We ran hybrid DFT (HSE06) on a 2D sheet of Ga2 Mn2 Se5 (two layers, parallel, Se over a deeper Se) (remark: doubtful) and found that its electron affinity (EA) is 4.08 eV.
When a 2D sheet of S1 Sb2 Se2 (two layers, turned 180°, Se over S) is calculated with DFT (LDA), the electron affinity (EA) is 4.93 eV.